Simulation summary

Compound	Case	Theory	Remark	Result
amorphous Al2O3 with 7.2 OH per 100 Å² of surface	reaction [C5H7O2]* + Mo(PhEt)2 → [C5H7O2]Mo(PhEt)* + PhEt (Mo(PhEt)2 = bis(ethylbenzene)molybdenum) at a full inhibitor layer of acetylacetone (enol) (bound by Hacac + OH* → C5H7O2* + H2O; 3.6 per nm²), cell footprint 1.11 nm²	optB88-vdW//r2SCAN+rVV10	not checked against measurements; crowded by its periodic images; from a constrained structure, not a true saddle; one patch of a glass that a learned potential made; the slab has a lower form; the top may be a constrained point on the way into the layer; the true top may be higher	activation energy Ea referenced to the adsorbed state 2.41 eV
loss of one H atom from adsorbed SiH4 to the Ru(0001) surface, leaving SiH3* and H*, at an oxygen precoverage of 7.9 atoms per nm²	1.02 nm² of surface per periodic cell	rev-vdW-DF2	-	stretched Si-H bond length in the TS geometry (bond breaking) 2.13 Å; magnitude of the TS imaginary frequency with the slab atoms held fixed 231 cm-1; net adsorbate charge at the transition state from Bader analysis 0.25 e; ZPE correction to the forward barrier -0.02 eV